r²SCAN+rVV10 gives Bi at the Cd position (Bi_Cd) in ordered Mg₀.₇₅Cd₀.₂₅Te (No. 215) (ordered alloy) a number of unpaired electrons in the +1 charge state of 0.0, a number of unpaired electrons in the 0 charge state of 1, a number of unpaired electrons in the -1 charge state of 0.0 and a Bi site-projected magnetic moment inside the PAW augmentation sphere, defect charge 0 of 0.46 μ_B.
PBEsol ΔSCF on r²SCAN+rVV10 geometries gives an O atom (in CH3O; bonded to C, and to 3 Ta of the surface) of reacted MeOH (split into CH3O (on Ta) and H (on Ta)) on bare θ-TaN(0001), ending in Ta (coverage 1.12 per nm²) (remark: not checked against measurements; the surface is metastable, as it has a lower form; other products may be lower) a core-level O 1s binding-energy shift (relative to O bonded to H and C in gaseous MeOH, after adding the adsorbate-free surface's work function) of -1.15 eV.
HISS gives an N vacancy near the pseudomorphic Al₀.₂₅Ga₀.₇₅N/GaN(0001) interface (0.9 Å into the GaN from interface 2, the N face, (000-1), of GaN against Al0.25Ga0.75N, total charge +1, reaction: the N vacancy + H2 → 2 H on its cations) (remark: one path at one site in one model; the H2 is bound to the site; not checked against measurements) a forward energy barrier of 0.20 eV, an energy of the transition state relative to the final state of 2.08 eV and a ΔE_rxn of -1.88 eV.
HSE06 on r²SCAN geometries gives an O atom (bonded to 2 In and 2 Zn; 3.47 Å from the defect) at an O vacancy (charge 0; the missing O was bonded to 3 In and 1 Zn; nearest metals In at 1.8 Å, In at 2.0 Å, Zn at 2.5 Å, In at 2.7 Å and In at 3.5 Å) in amorphous In-Zn oxide (In:Zn = 1:3) (remark: such values missed their lab check; a learned potential made the glass; it may ionize in a larger cell) a ¹⁷O C_Q of 2.46 MHz.
ωB97M-V/SMD//B3LYP-D4 gives the second transition state in the aqueous cleavage of the Si-O bond of Si(OH)3-OTi(OH)3 (a cluster model of a silicate of Ti) by HF2⁻ (3 further explicit waters, etchant at 1 mol/L, associative path; at this point: Si-O breaks) a Si-O Wiberg bond order (bond to the leaving group) of 0.24.
rev-vdW-DF2//r²SCAN+rVV10 predicts that the reaction HF(g) → HF(surface, split or whole) on rearranged form of fluorinated hexagonal La2O3(0001), with F, after adsorbing 3.3 HF per nm² (1.20 nm² cell) (remark: not checked against measurements; a rebuilt layer, which a real surface needn't reach) has a mean differential reaction energy over the range from zero to this coverage of -1.36 eV and a mean differential reaction energy over the coverage step from 1.7 per nm² to this coverage of -1.61 eV.
r²SCAN+rVV10 predicts that phosphorus-substituted GaN in the layered hexagonal structure held planar, with 2.08% of anion sites occupied by P (no applied stress or strain, modeled with a Ga₄₈PN₄₇ cell) (remark: not checked against measurements) has a unit-cell dimension a of 3.311 angstrom and a c-axis lattice constant of 4.771 angstrom.
HSE predicts that Mg at the Si position next to H in an interstitial position (Mg_Si–Hᵢ) in β-silicon nitride (μ_tot(q = 0) = 1 μB, μ_tot(q = -1) = 0 μB, q = -1 in a metastable atomic configuration) (remark: from an extrapolated curve; such barriers missed their lab check, and real ones can be far lower) has a classical hole-capture energy barrier from the crossing of the configuration-coordinate curves, initial charge -1 of 0.01 eV and a Marcus activation energy for hole capture by the defect in charge state -1 of 0.00 eV.